Simulation summary

At the r²SCAN level, Ag4 Pd1 Sn1 [C2/m, No. 12] shows a unit cell dimension a of 9.292 Å, a unit cell dimension b of 4.346 Å, a unit cell dimension c of 5.598 Å, a calculated density of 10.28 g cm⁻³, a mean nearest-neighbour (NN) spacing of 2.770 Å and a lattice angle β of the conventional cell of 110.2 °.

At the SOGGA level, N substituting for O (1-fold site) in a sheet of CuSO4 (1 in 16) (remark: not the ground state; doubtful) shows an E_vac − E_VBM of 7.27 eV.

According to r²SCAN, a (100) film of Cr5 Mn1 (about 13 Å thick ({100} on the underlying cubic axes), with Fe for the outermost Cr) (remark: doubtful: the cells may be in different spin or electronic states, so their differences needn't come from the stated change) has a magnetization M of 1.08 μB/atom.

At the vdW-DF-C09 level, a sheet of Al1 Cl1 S1 [P3m1, No. 156] (1 layer) (remark: doubtful) shows an E_vac − E_VBM of 7.50 eV.

At the r²SCAN level, La3 Ni1 Pt2 Sn2 Zn1 [Amm2, No. 38] shows a calculated bandgap energy of 0.00 eV.

Measurements on bulk MoC0.5 (alloy, β, hexagonal, P63/mmc) find a band gap of 0 eV (a metal, no gap). According to HISS, the dimolybdenum carbide (001) surface [Pnnm, No. 58] (10.5 Å film) has a calculated bandgap energy of 0.00 eV.

At the WC level, a neutral Cl vacancy defect (Vac_Cl) in Cl6 Li2 Rb1 Y1 [R-3, No. 148] (40-atom cell) shows a calculated widest band gap in the vicinity of the Fermi level of 4.238 eV and a calculated gap between the highest occupied and lowest unoccupied levels of 0.738 eV.

According to LAK, a neutral Be vacancy defect (Vac_Be) (site 2 of 2) in Be2 Ru1 [P6₃/mmc, No. 194] (36-atom cell, Be-rich) (remark: doubtful: it includes the strain energy of another functional's geometry) has a defect formation enthalpy ΔH_f of 1.89 eV.